Simulation summary

interstitially incorporated H close to where an amorphous SiO2 film meets a single layer of MoS2 (0.4 Å into monolayer MoS2 from interface 2, bonded to 1 O in charge state +1 and to 1 S in charge state -1) was studied in r²SCAN+rVV10 (remark: one site in one model; a metastable level in HSE06; includes a wider rearrangement of the stack; the same calculation in HSE06 missed its lab check), where its Et − EV (+1/0, ML MoS2) equals 1.65 eV.
Within HSE06+D3(BJ), interstitially incorporated H close to where an amorphous HfO2 film meets a single layer of MoS2 (0.4 Å into monolayer MoS2 from interface 2, bonded to 1 O in charge state +1 and to 1 S in charge state -1) (remark: one site in one model; a metastable level; this method missed its lab check) is found to have an Et − EV (0/-1, ML MoS2) of 1.73 eV, an ε(0/-1) below the CBM of monolayer MoS2 of 0.39 eV, an E(0/-1) − EV, with EV of amorphous HfO2 of 2.64 eV and an EC − Et (0/-1, a-HfO2) of 2.91 eV.
an interfacial S-vacancy–NH complex at the a-Al2O3/1L-MoS2 interface (interface 1, 1.5 Å deep in the monolayer MoS2) was studied in HISS (remark: one site in one model; the passivant doesn't stay bonded at the defect; the same calculation in HSE06 missed its lab check), where its Et − EV (+2/+1, ML MoS2) equals 0.03 eV, its Et − EV (+2/0, ML MoS2) equals 0.15 eV and its Et − EV (+1/0, ML MoS2) equals 0.26 eV.